First-principles data

[GGA-PBEsol] TiMo2Ni9 in No. 160, uniaxially strained by +0.5% along [0001]: density of states within about 0.4 eV of the Fermi energy = 0.861 states/eV per atom, E(ε) − E(0) = 0.269 meV per atom, applied uniaxial stress (σ > 0 for tension) = 1.647 GPa
[PET-OMat-S (machine-learned potential)] Cs4PtPd in No. 166: bulk modulus K = 8 GPa
[rev-vdW-DF2] Mo4Te7S in No. 8, +3% equibiaxial strain in (001): average in-plane stress (tensile positive) = 2.218 GPa
[GGA-PBEsol] Zr3VC4 in No. 221, +2% equibiaxial strain in (110): average volume per atom = 12.1 Å³/atom
[GGA-PBE] Mo2Rh3 in No. 164, under an applied pressure of 15 GPa: density of states within about 0.2 eV of the Fermi energy = 1.202 states/eV per atom
[GGA-PBE] germanium monoselenide (GeSe), ultrathin sheet, +1.5% in-plane biaxial strain: frequency of the lowest Γ-point optical mode (negative values denote imaginary frequencies) = 67.75 cm⁻¹
[GGA-PBEsol] Cd2Zn2S3Te in No. 156: unit-cell edge length a = 4.033 angstrom, lattice constant c = 13.54 angstrom, theoretical density = 5.044 g/cm³, nearest-neighbor distance averaged over all atoms = 2.437 angstrom
[r²SCAN] ThGa2 in No. 191, +1.5% equibiaxial strain in (0001): frequency of the lowest Γ-point optical mode (negative values denote imaginary frequencies) = 32.33 cm⁻¹